{"formula": "4H-SiC", "case": "Sc-on-Si substitution next to a Ga-on-Si substitution (Sc_Si–Ga_Si), most stable configuration of each charge state", "xc": "HSE", "remark": "the pair may not be bound; not checked against measurements", "lowest principal value of the force dipole tensor at defect charge q = -2, Fermi level at the top of the valence band (positive when it dilates the crystal) [eV]": 19.5, "P2 (principal elastic dipole components ordered P1 ≤ P2 ≤ P3, positive = expansive), q = -2, EF = E_VBM [eV]": 21.3, "largest principal value of the elastic dipole tensor in charge state -2 with the Fermi level at the VBM (positive for lattice expansion) [eV]": 23.2}
{"formula": "monoclinic HfO2", "sg": "P21/c", "case": "Ba on Hf's site next to Sr on Hf's site, in its lowest form at each charge", "xc": "DD-r2SCAN", "remark": "the pair may not be bound; not checked against measurements", "lowest principal value of the force dipole tensor at defect charge q = -4, Fermi level at the top of the valence band (positive when it dilates the crystal) [eV]": 14.0, "P2 (principal elastic dipole components ordered P1 ≤ P2 ≤ P3, positive = expansive), q = -4, EF = E_VBM [eV]": 42.2, "largest principal value of the elastic dipole tensor in charge state -4 with the Fermi level at the VBM (positive for lattice expansion) [eV]": 45.3}
{"formula": "sapphire (Al2O3)", "case": "Zn-on-Al substitution next to a Ca-on-Al substitution (Zn_Al–Ca_Al), most stable configuration of each charge state", "xc": "r²SCAN", "remark": "not checked against measurements", "lowest principal elastic dipole moment at charge 0 (positive sign: defect expands the lattice) [eV]": 23.8, "middle principal value of the elastic dipole tensor Pij at q = 0 (positive = expands the crystal) [eV]": 26.7, "P1 in the 0 charge state (elastic dipole principal values ordered P1 ≥ P2 ≥ P3, positive for dilatation of the crystal) [eV]": 36.6}